First-principles data

[r2SCAN+U] F4NiV (#18): formation energy = -2.64 eV per atom
[r2SCAN] Mn5C2 (C2/c): formation energy = 0.00 eV per atom
[r2SCAN] Co2Ni (#62): formation energy = -0.01 eV per atom
[r2SCAN+rVV10] AgAsSe3 (#5): formation energy = -0.08 eV per atom
[r2SCAN+U] NiMoO3 (P21/m): formation energy = -1.61 eV per atom
[r2SCAN+rVV10] Se6TaV2Zr (#11): formation energy = -1.10 eV per atom
[r2SCAN+rVV10] BiSnGeO5 (P1): formation energy = -1.65 eV per atom
[r2SCAN] Al2Ge (#63): formation energy = 0.08 eV per atom
[r2SCAN+rVV10] HgMg2O3 (#2): formation energy = -2.08 eV per atom
[r2SCAN] Cr4Sb5V (#194): formation energy = -0.18 eV per atom
[r2SCAN+rVV10] O5WZr (#62): formation energy = -2.86 eV per atom
[r2SCAN] SrAu4S3 (P21/m): formation energy = -0.68 eV per atom
[r2SCAN+rVV10] C2CaO6Sn (#2): formation energy = -1.94 eV per atom
[r2SCAN] AuHfNaO3 (#12): formation energy = -2.36 eV per atom
[r2SCAN] MoN5W2 (#8): formation energy = -0.50 eV per atom
[r2SCAN+rVV10] Rh2Al2Bi (C2/m), no spin: formation energy = -0.89 eV per atom
[r2SCAN] Co23Ni3 (#215): formation energy = 0.07 eV per atom
[r2SCAN] Mo3N2 (R-3m): formation energy = -0.42 eV per atom
[r2SCAN] AgAlV2 (#51): formation energy = -0.19 eV per atom
[r2SCAN] GeHf2N4 (#51): formation energy = -1.30 eV per atom
[r2SCAN+rVV10] CuTiTeO5 (P-1): formation energy = -1.82 eV per atom
[r2SCAN+U+rVV10] FeNbO2F4 (P3m1): formation energy = -2.84 eV per atom
[r2SCAN] CrNb6O7 (#148): formation energy = -2.15 eV per atom
[r2SCAN] F5K3Sr (#11): formation energy = -3.32 eV per atom
[r2SCAN] Lu2ZrO5 (I-4m2): formation energy = -3.68 eV per atom
[r2SCAN] Ca3N8SrTi3V (#11): formation energy = -1.54 eV per atom
[PBEsol] CrGe8Ti3 (#21): formation energy = -0.37 eV per atom
[r2SCAN] CSn2 (#141): formation energy = 0.87 eV per atom
[r2SCAN] Cr5Si3 (#22): formation energy = -0.12 eV per atom [measured: Cr5Si3 (tetragonal, I4/mcm): formation enthalpy -211.4 kJ/mol]
[r2SCAN] Bi2PdHfO6 (P21/c): formation energy = -1.89 eV per atom
[r2SCAN+rVV10] SnOS (P-1): formation energy = -1.08 eV per atom
[HSE06] CdGe2MgP4 (#17): formation energy = -0.27 eV per atom